Compound, Space group, Case, Method, Calculated band gap [eV]
(101)-oriented tetragonal V2Sn surface, "I4/mmm, no. 139", 9.1 Å thick film, LDA, 0.0